When BaGe2P2 [#166] is calculated with rev-vdW-DF2, the mass density is 4.832 g/cm^3, the average nearest-neighbor distance ⟨dNN⟩ is 2.676 Å, the a-axis length is 3.953 Å, the unit-cell parameter c is 26.25 Å and the avg. NN distance at the Ba site (6 neighbors) is 3.161 Å. In experiments on BaGe2P2 (P42mc), the density is 4.6 g/cm³ (single crystal, measured density). We ran MS1 on HfWN2 [#174] (+1.6% (10-10) biaxial strain, out-of-plane dimension fixed) and found that its mean density of states in a window of roughly ±0.4 eV centred on EF is 0.176 states/eV per atom. We ran PBEsol on Mg2Sc2Hf [#139] (cell parameters taken from Mg2Sc2Ti) and found that its theoretical energy gap is 0.0 eV. We ran PBEsol on LuCl3 [P63/m] (remark: doubtful: the cell is unstable against strain in DFT) and found that its elastic constant C11 is 3.32 GPa, its elastic constant C12 is 23.57 GPa, its elastic constant C13 is 33.50 GPa, its elastic constant C33 is 101.9 GPa and its elastic constant C44 is 30.83 GPa.